Simulation summary

| crystal | symmetry | system | theory | remark | bulk modulus [GPa] |
|---|---|---|---|---|---|
| Al$_{8}$AsSb$_{7}$ | Fmm2 | - | r2SCAN | - | 58 |
| Pd$_{2}$Pt$_{7}$ | P$\bar{6}$2m | - | r2SCAN | - | 246 |
| Bi$_{3}$Sb$_{2}$Se | Immm | - | optB88-vdW | - | 49 |
| Ba$_{2}$MgS$_{4}$Sr | P2/m | - | PBEsol | - | 52 |
| Mn$_{2}$SSe | I4$_{1}$/amd | - | MACE-MPA-0 (machine-learned potential) | not the ground state | 53 |
| CCdMnSc$_{2}$ | P4/mmm | - | PBEsol | not the ground state; doubtful | 132 |
| Nb$_{11}$W | Immm | - | PBEsol | - | 191 |
| LaPtAl | C2/m | on the lattice of LaNiAl | MACE-MPA-0 (machine-learned potential) | - | 108 |
| Hf$_{2}$MnTe$_{4}$ | C2/m | - | SevenNet-l3i5 (machine-learned potential) | - | 43 |
| Co$_{7}$PdPt$_{4}$ | P$\bar{1}$ | - | EAM (force field) | - | 216 |
| GaHgVZn | I4/mmm | - | PET-OMat-S (machine-learned potential) | - | 106 |
| CoNi$_{2}$Sn$_{3}$ | P$\bar{3}$m1 | - | PBEsol | - | 133 |
| CoRu$_{3}$Sc$_{2}$ | R$\bar{3}$m | - | PET-OMat-S (machine-learned potential) | - | 176 |
| Au$_{3}$Ni$_{4}$ | I4/mmm | - | PET-OMat-S (machine-learned potential) | - | 162 |
| CrHf$_{2}$MnZr$_{2}$ | Cmcm | at the lattice parameters of Zr$_{2}$CrTi$_{2}$Mn | PBEsol | - | 199 |
| GaO$_{3}$Sn | P$\bar{3}$1m | - | PBEsol | - | 101 |
| BiIn$_{3}$Pd$_{2}$ | Fmm2 | - | PET-OMat-S (machine-learned potential) | - | 73 |
| InLu$_{2}$NSc | P4/mmm | at the lattice parameters of Y$_{2}$ScInN | BEEF-vdW | - | 75 |
| As$_{6}$Ga$_{5}$In$_{2}$P | R3m | - | PET-OMAD-S (machine-learned potential) | - | 61 |
| Cu$_{2}$LaO$_{4}$Sc | P$\bar{3}$m1 | - | r2SCAN | - | 120 |
| Pt$_{5}$SiZn | P4/mmm | - | PBEsol | - | 235 |
| TiZnMg2 | P4/mmm | - | HSE03 | - | 68 |
| MoTa$_{4}$ | R$\bar{3}$m | - | PET-OMat-S (machine-learned potential) | - | 198 |
| Co$_{2}$FePb | Fm$\bar{3}$m | at the lattice parameters of FeCo$_{2}$Ga | r2SCAN | - | 376 |
| AlNaO$_{8}$W$_{2}$ | P$\bar{3}$m1 | - | PBEsol | - | 55 |
| Ba$_{3}$CaTe$_{4}$ | P4/mmm | - | PET-OMat-S (machine-learned potential) | - | 30 |
| Pd2AuAgSn4 | P-3m1 | - | PBEsol | - | 100 |
| La4BiSbSe2 | P2/m | - | r2SCAN | - | 61 |
| Pd$_{2}$RuSi$_{4}$W$_{2}$ | P3m1 | - | PBEsol | - | 181 |
| AsCuZr$_{3}$ | Cmcm | - | r2SCAN | doubtful: it relaxed to a cell whose proportions differ from the given one's by over 8% | 111 |
| Fe6ZnGe | P4/mmm | - | MACE-MPA-0 (machine-learned potential) | - | 164 |
| Mo$_{4}$NiW | P3m1 | - | EAM (force field) | - | 125 |